First-principles data

Compound; Symmetry; experiment; Theory; Result
orthorhombic SnTiFe₂H₂; Amm2, no. 38; -; DFT (PBE); "density 7.098 g/cm³; mean distance to the nearest neighbour 1.895 Å; lattice constant a 4.464 Å; lattice constant b 3.085 Å; lattice constant c 9.524 Å; mean distance from the Sn site to its 2 nearest neighbours 2.232 Å"
rhombohedral Fe₃SbO₇; R3m, no. 160; -; DFT (PBE); "density 4.505 g/cm³; mean distance to the nearest neighbour 1.906 Å; lattice constant a 8.435 Å; lattice constant c 7.202 Å; mean distance from the Sb site to its 4 nearest neighbours 1.899 Å"
orthorhombic HfSi₂; Fddd, no. 70; HfSi2 (orthorhombic, Cmcm): density 8.03 g/cm³ (theoretical (X-ray) density); DFT (PBEsol); "density 8.247 g/cm³; mean distance to the nearest neighbour 2.620 Å; lattice constant a 5.009 Å; lattice constant b 8.533 Å; lattice constant c 8.844 Å; mean distance from the Hf site to its 10 nearest neighbours 2.787 Å"
tetragonal CuSO₄; I4̄, no. 82; CuSO4 (chalcocyanite, Pnma): density 3.89 g/cm³ (calculated from the cell, X-ray cell); DFT (PBE); "density 3.173 g/cm³; mean distance to the nearest neighbour 1.572 Å; lattice constant a 5.584 Å; lattice constant c 5.358 Å; mean distance from the Cu site to its 4 nearest neighbours 1.965 Å"